Within PBEsol on HSE06 geometries, an Al atom occupying a Sn lattice site ($\mathrm{Al_{Sn}}$) in rutile SnO$_{2}$ (charge 0, spin 1/2, about C2v symmetry, nucleus: Sn with 6 O at 2.06 to 2.09 Å, 4.86 Å from the atom with the most spin, mean of 4 alike) (remark: the isotropic part lacks core polarization) is found to have an isotropic ¹¹⁹Sn hyperfine coupling a of 17.3 MHz and an axial ¹¹⁹Sn hyperfine coupling b (A∥ = a + 2b) of -0.28 MHz.